Computed values

formula; case; functional; remark; interatomic potential at 0.2 Å [eV]; interatomic potential at 0.25 Å [eV]; interatomic potential at 0.3 Å [eV]; interatomic potential at 0.35 Å [eV]; interatomic potential at 0.4 Å [eV]; interatomic potential at 0.45 Å [eV]
an isolated pair of neutral N and Pb atoms; lowest electronic state found, relative to the separate atoms; scalar-relativistic r²SCAN; not checked against measurements; 9045.6; 5634.7; 3669.7; 2478.7; 1739.4; 1257.3